{"compound": "Li2LaScTe4", "space_group": "P2/m", "method": "PET-OMat-S (machine-learned potential)", "average volume per atom [Å^3/atom]": 29.0}
{"compound": "Ti2V3CN4", "space_group": "P-6m2, No. 187", "method": "HSE06 hybrid DFT", "total magnetic moment per atom [μB/atom]": 0.13}